Calculated properties

Formula  Space group  Case  Method  Density of states within about 0.2 eV of the Fermi level [states/eV per atom]  Mean Fermi velocity [10⁵ m/s]  Spin polarisation near the Fermi level [%]  Largest spin moment on one atom [μB]  Energy relative to the unstrained cell [meV/atom]  Uniaxial stress, positive in tension [GPa]  measured
NiFe  C2/m, monoclinic  +3% uniaxial strain along [010], other dimensions held  PBE  0.968  2.667  -65.37  2.678  9.374  8.290  unstrained Fe0.5Ni0.5 (alloy, Fm-3m): ordered moment = 2.6 μB (for Fe, neutron diffraction and magnetometry)